Calculated properties

the gas-phase dissociative electron attachment e⁻ + TiCl4(PH3) → TiCl3(PH3) + Cl⁻ by PBE0-D3(BJ)//ωB97X-D3(BJ) (remark: not checked against measurements) -> thermochemical threshold energy at 0 K -0.25 eV
e + WO2H2 → H + WO2H+ + 2e (dissociative ionization, gas phase) by PBE0-D3(BJ)//ωB97X-D3(BJ) (remark: not checked against measurements) -> thermochemical threshold energy at 0 K 12.36 eV
dissociative electron attachment to gas-phase SeH(SH) yielding Se(SH)⁻ + H by B2GP-PLYP-D3(BJ)//ωB97X-D3(BJ) (remark: not checked against measurements) -> thermochemical threshold energy at 0 K 0.85 eV
gas-phase DEA channel Se(CF3)Cl + e⁻ → SeCl + CF3⁻ by ωB97M-V//ωB97X-D3(BJ) (remark: not checked against measurements) -> thermochemical threshold energy at 0 K 0.70 eV
formation of the MoCl4⁺/S⁻ ion pair in electron collisions with free MoSCl4 molecules by PBE0-D3(BJ)//ωB97X-D3(BJ) (remark: not checked against measurements) -> thermochemical threshold energy at 0 K 9.44 eV
gas-phase reaction e + SiCl2(PH3) → SiCl(PH3) + Cl⁺ + 2e by ωB97M-V//ωB97X-D3(BJ) (remark: not checked against measurements) -> thermochemical threshold energy at 0 K 17.23 eV
F⁻ production by DEA to gas-phase WF5 with WF4 as the neutral fragment by CCSD(T)//ωB97X-D3(BJ) (remark: not checked against measurements) -> thermochemical threshold energy at 0 K 1.20 eV
the gas-phase dissociative ionization e⁻ + La(SiH3)3 → La(SiH3)2⁺ (rearranged) + SiH3 + 2 e⁻ by B2GP-PLYP-D3(BJ)//ωB97X-D3(BJ) (remark: not checked against measurements) -> thermochemical threshold energy at 0 K 7.58 eV
dissociative electron attachment to gas-phase PHF yielding PH⁻ + F by CCSD(T)//ωB97X-D3(BJ) (remark: not checked against measurements) -> thermochemical threshold energy at 0 K 3.67 eV
the gas-phase dissociative electron attachment e⁻ + SOF4 → SOF3⁻ + F by CCSD(T)//ωB97X-D3(BJ) (remark: not checked against measurements) -> thermochemical threshold energy at 0 K -0.56 eV
gas-phase dissociative electron attachment e⁻ + CaMe2 → CaMe⁻ + CH3 by B2GP-PLYP-D3(BJ)//ωB97X-D3(BJ) (remark: not checked against measurements) -> thermochemical threshold energy at 0 K 1.17 eV
the gas-phase dissociative ionization e⁻ + C3F8 → n-C3F7 + F⁺ + 2 e⁻, parent molecule: octafluoropropane by ωB97M-V//ωB97X-D3(BJ) -> thermochemical threshold energy at 0 K 22.75 eV
gas-phase dissociative ionization e⁻ + GeH2(iPr) → GeH(iPr)⁺ + H + 2 e⁻ by PBE0-D3(BJ)//ωB97X-D3(BJ) (remark: not checked against measurements) -> thermochemical threshold energy at 0 K 10.22 eV
gas-phase dissociative ionization e⁻ + InMe(iPr) → InMe⁺ + iPr + 2 e⁻ by r²SCAN-D4//ωB97X-D3(BJ) (remark: not checked against measurements) -> thermochemical threshold energy at 0 K 7.92 eV
gas-phase reaction e + CuCl(NH2) → Cu(NH2) + Cl⁺ + 2e by ωB97M-V//ωB97X-D3(BJ) (remark: not checked against measurements; the double hybrid and the other functionals disagree) -> thermochemical threshold energy at 0 K 16.48 eV
gas-phase dissociative ionization e⁻ + Rh(acac)(CO) → Rh(CO)⁺ + acac + 2 e⁻, acac: acetylacetonato by ωB97M-V//ωB97X-D3(BJ) (remark: not checked against measurements) -> thermochemical threshold energy at 0 K 11.00 eV
the gas-phase dissociative electron attachment e⁻ + GeCl3(dmp) → GeCl3⁻ + dmp, dmp: 3-dimethylaminopropyl by PBE0-D3(BJ)//ωB97X-D3(BJ) (remark: not checked against measurements) -> thermochemical threshold energy at 0 K -0.47 eV
gas-phase reaction e + TaCl2(NH2) → TaCl(NH2) + Cl⁺ + 2e by ωB97M-V//ωB97X-D3(BJ) (remark: not checked against measurements; a ground state's spin is unsure; spin-contaminated) -> thermochemical threshold energy at 0 K 17.88 eV
gas-phase electron-impact dissociative ionization RuI2(CO)2 + e⁻ → CO⁺ + RuI2(CO) + 2e⁻ by CCSD(T)//ωB97X-D3(BJ) (remark: not checked against measurements) -> thermochemical threshold energy at 0 K 15.79 eV
the gas-phase dissociative electron attachment e⁻ + GeCl2(CO) → GeCl(CO) + Cl⁻ by ωB97M-V//ωB97X-D3(BJ) (remark: not checked against measurements) -> thermochemical threshold energy at 0 K 0.27 eV
gas-phase dissociative ionization e⁻ + AsH2(OEt) → AsH(OEt)⁺ + H + 2 e⁻ by ωB97M-V//ωB97X-D3(BJ) (remark: not checked against measurements) -> thermochemical threshold energy at 0 K 10.72 eV
the gas-phase dissociative electron attachment e⁻ + Zr(O)H → ZrH⁻ + O by B2GP-PLYP-D3(BJ)//ωB97X-D3(BJ) (remark: not checked against measurements; spin-contaminated) -> thermochemical threshold energy at 0 K 7.47 eV
the gas-phase ion-pair formation e⁻ + ZrCp(NH2) → ZrCp⁺ + NH2⁻ + e⁻ by r²SCAN-D4//ωB97X-D3(BJ) (remark: not checked against measurements) -> thermochemical threshold energy at 0 K 9.18 eV
gas-phase reaction e + AlCl2Br → AlClBr + Cl⁺ + 2e by ωB97M-V//ωB97X-D3(BJ) (remark: not checked against measurements) -> thermochemical threshold energy at 0 K 17.96 eV
the gas-phase dissociative electron attachment e⁻ + OsOF3 → OsF3 + O⁻ by ωB97M-V//ωB97X-D3(BJ) (remark: not checked against measurements; unsure, as CCSD(T) disagrees) -> thermochemical threshold energy at 0 K 3.64 eV
the gas-phase dissociative electron attachment e⁻ + LaHEt2 → LaHEt⁻ (rearranged) + C2H5 by B2GP-PLYP-D3(BJ)//ωB97X-D3(BJ) (remark: not checked against measurements) -> thermochemical threshold energy at 0 K 1.97 eV
gas-phase dissociative ionization e⁻ + Pd(allyl)H → Pd(allyl) + H⁺ + 2 e⁻ by ωB97M-V//ωB97X-D3(BJ) (remark: not checked against measurements; unsure, as CCSD(T) disagrees) -> thermochemical threshold energy at 0 K 16.13 eV
gas-phase reaction e + SeO(OH)2 → Se(OH)2 + O⁺ + 2e by B2GP-PLYP-D3(BJ)//ωB97X-D3(BJ) (remark: not checked against measurements) -> thermochemical threshold energy at 0 K 17.71 eV
gas-phase dissociative electron attachment e⁻ + B(allyl)Me2 → B(allyl)Me⁻ + CH3 by PBE0-D3(BJ)//ωB97X-D3(BJ) (remark: not checked against measurements) -> thermochemical threshold energy at 0 K 2.38 eV
gas-phase dissociative ionization e⁻ + ZrF4(PMe3) → ZrF3(PMe3) + F⁺ + 2 e⁻ by r²SCAN-D4//ωB97X-D3(BJ) (remark: not checked against measurements) -> thermochemical threshold energy at 0 K 24.16 eV
gas-phase dissociative ionization e⁻ + WCp2H → WCpH + Cp⁺ + 2 e⁻ by PBE0-D3(BJ)//ωB97X-D3(BJ) (remark: not checked against measurements) -> thermochemical threshold energy at 0 K 13.60 eV
gas-phase dissociative ionization e⁻ + InBr3(PMe3) → InBr3⁺ + PMe3 + 2 e⁻ by r²SCAN-D4//ωB97X-D3(BJ) (remark: not checked against measurements) -> thermochemical threshold energy at 0 K 11.48 eV